{"formula": "Y in place of Zr paired with a vacancy of O at the 180° domain wall on (100) in polar orthorhombic (Pca21) ZrO2", "case": "with the tetragonal pattern reversed and the polar layers in register, charge +1, defect at (0, 0, 0) and (-0.25, -0.25, 0.25) of the non-polar parent's cell, 3-fold O site, one defect per 51 Å² of wall", "xc": "r²SCAN+rVV10", "smallest Y bond length, most stable domain-wall configuration [angstrom]": 2.18, "Bader partial charge of the yttrium atom at its most favorable site at the domain wall [e]": 2.23, "minimum Y bond length in the lower-energy domain [angstrom]": 2.19, "AIM charge of Y (Bader partitioning) in the domain of lowest energy [e]": 2.22}